First-principles data

orthorhombic Hg2S2Te3Zn3 in Imm2; DFT (PBEsol) (remark: without LO-TO splitting); highest phonon wavenumber at q = 0 (without LO–TO splitting): 267 cm⁻¹